Simulation summary

With DFT-r2SCAN, we obtain for Sr2ScSbO6 in I4/m a minimum Sb–O interatomic distance of 1.98 Å, a minimum Sc–O interatomic distance of 2.08 Å and a minimum Sr–O interatomic distance of 2.62 Å. Calculations on Sc3Cu2Zn in P4/mmm with DFT-r2SCAN yield a minimum Sc–Cu interatomic distance of 2.79 Å and a minimum Sc–Zn interatomic distance of 2.88 Å. With DFT-r2SCAN, we obtain for Ca2Pt3Sn5 in Pnma a minimum Pt–Sn interatomic distance of 2.65 Å, a minimum Ca–Pt interatomic distance of 2.93 Å and a minimum Ca–Sn interatomic distance of 3.17 Å. With r²SCAN+rVV10, we obtain for Fr4VS4 in P42/nmc a minimum V–S interatomic distance of 2.23 Å and a minimum Fr–S interatomic distance of 3.57 Å. Calculations on C13H13NO2S in P21 with r²SCAN+rVV10 yield a minimum H–O interatomic distance of 1.01 Å, a minimum C–H interatomic distance of 1.08 Å, a minimum C–N interatomic distance of 1.28 Å, a minimum C–O interatomic distance of 1.34 Å, a closest C–C contact distance of 1.37 Å and a minimum C–S interatomic distance of 1.71 Å. With DFT-r2SCAN, we obtain for alpha-barium dichromate a minimum Cr–O interatomic distance of 1.59 Å and a minimum Ba–O interatomic distance of 2.68 Å. With DFT-r2SCAN, we obtain for Zr3Fe in C2/m a minimum Zr–Fe interatomic distance of 2.61 Å. With DFT-r2SCAN, we obtain for Fe4Co8Ga3Ge in R-3m a minimum Co–Ge interatomic distance of 2.43 Å, a minimum Fe–Co interatomic distance of 2.43 Å and a minimum Co–Ga interatomic distance of 2.46 Å. Calculations on Ta5Nb4Rh2 in C2/m with DFT-r2SCAN yield a minimum Ta–Rh interatomic distance of 2.78 Å, a closest Ta–Ta contact distance of 2.80 Å, a closest Nb–Nb contact distance of 2.81 Å and a minimum Nb–Rh interatomic distance of 2.81 Å. Calculations on MnTeO4 in P21/c with r²SCAN+U yield a minimum Te–O interatomic distance of 1.87 Å and a minimum Mn–O interatomic distance of 2.15 Å. Calculations on K3Sm2AcSe6 in C2/m with r²SCAN+rVV10 yield a minimum Sm–Se interatomic distance of 2.95 Å, a minimum Ac–Se interatomic distance of 3.09 Å and a minimum K–Se interatomic distance of 3.23 Å. Calculations on HfZn2Ga5 in C2/m with DFT-r2SCAN yield a minimum Zn–Ga interatomic distance of 2.48 Å and a minimum Hf–Ga interatomic distance of 2.77 Å. With DFT-r2SCAN, we obtain for Ru2MnAl in P4/mmm a minimum Ru–Al interatomic distance of 2.58 Å and a minimum Ru–Mn interatomic distance of 2.58 Å. With DFT-r2SCAN, we obtain for Ca5Mg2Zn in Pbam a minimum Ca–Zn interatomic distance of 3.07 Å and a minimum Ca–Mg interatomic distance of 3.40 Å. Calculations on Hf2CSb in P63/mmc with DFT-r2SCAN yield a minimum Hf–C interatomic distance of 2.31 Å and a minimum Hf–Sb interatomic distance of 2.98 Å. With DFT-r2SCAN, we obtain for Ca2OClF in C2/m a minimum Ca–O interatomic distance of 2.12 Å, a minimum Ca–F interatomic distance of 2.27 Å and a minimum Ca–Cl interatomic distance of 2.88 Å. With DFT-r2SCAN, we obtain for MgNiAl5 in P4/mmm a minimum Ni–Al interatomic distance of 2.45 Å, a closest Al–Al contact distance of 2.67 Å and a minimum Mg–Al interatomic distance of 2.87 Å. Calculations on Y7Co2Bi2 in Imm2 with DFT-r2SCAN yield a minimum Y–Co interatomic distance of 2.82 Å and a minimum Y–Bi interatomic distance of 3.17 Å. With r²SCAN+rVV10, we obtain for Tl6ICl5 in C2/m a minimum Tl–Cl interatomic distance of 3.06 Å and a minimum Tl–I interatomic distance of 3.39 Å. With DFT-r2SCAN, we obtain for Ti8Sn2C3N3 in P-3m1 a minimum Ti–C interatomic distance of 2.07 Å, a minimum Ti–N interatomic distance of 2.10 Å and a minimum Ti–Sn interatomic distance of 2.93 Å. Calculations on ordered ScHf1.5Zr0.5 in C2/c with DFT-r2SCAN yield a closest Hf–Hf contact distance of 3.12 Å, a minimum Hf–Zr interatomic distance of 3.12 Å and a minimum Sc–Hf interatomic distance of 3.16 Å. With DFT-r2SCAN, we obtain for ScTi2Ir3 in P4/mmm a minimum Ti–Ir interatomic distance of 2.62 Å and a minimum Sc–Ir interatomic distance of 2.88 Å. With r²SCAN+rVV10, we obtain for C14H20O3 in P-1 a minimum C–H interatomic distance of 1.08 Å, a minimum C–O interatomic distance of 1.21 Å and a closest C–C contact distance of 1.33 Å. Calculations on C6H4CdN4S2 in P21/m with r²SCAN+rVV10 yield a minimum C–H interatomic distance of 1.08 Å, a minimum C–N interatomic distance of 1.18 Å, a minimum C–S interatomic distance of 1.63 Å and a minimum Cd–N interatomic distance of 2.28 Å. Calculations on Zr5Co4Ru in P4/mmm with DFT-r2SCAN yield a minimum Zr–Co interatomic distance of 2.78 Å and a minimum Zr–Ru interatomic distance of 2.81 Å. Calculations on LaNiRhGaSb in P4/nmm with DFT-r2SCAN yield a minimum Rh–Ga interatomic distance of 2.46 Å, a minimum Ni–Sb interatomic distance of 2.58 Å and a minimum La–Ni interatomic distance of 3.24 Å. With r²SCAN+rVV10, we obtain for Ba3PtBi3 in C2/m a minimum Pt–Bi interatomic distance of 2.76 Å, a closest Bi–Bi contact distance of 3.02 Å and a minimum Ba–Bi interatomic distance of 3.45 Å. With r²SCAN+rVV10, we obtain for Ba2SrLaS4 in P2/m a minimum La–S interatomic distance of 2.95 Å, a minimum Sr–S interatomic distance of 3.00 Å and a minimum Ba–S interatomic distance of 3.14 Å. With DFT-r2SCAN, we obtain for Ti2RhSn in P4/mmm a minimum Rh–Sn interatomic distance of 2.83 Å and a closest Ti–Ti contact distance of 2.83 Å. With r²SCAN+U, we obtain for BaFeNpO5 in C2/c a minimum Fe–O interatomic distance of 1.99 Å, a minimum Np–O interatomic distance of 2.04 Å and a minimum Ba–O interatomic distance of 2.63 Å. With r²SCAN+rVV10, we obtain for C16H18ClNO3 in P21 a minimum H–O interatomic distance of 0.98 Å, a minimum H–N interatomic distance of 1.04 Å, a minimum C–H interatomic distance of 1.08 Å, a minimum C–O interatomic distance of 1.25 Å, a closest C–C contact distance of 1.39 Å and a minimum C–Cl interatomic distance of 1.74 Å. With r²SCAN+U, we obtain for LaMoO4 in C2/c a minimum Mo–O interatomic distance of 1.86 Å and a minimum La–O interatomic distance of 2.43 Å.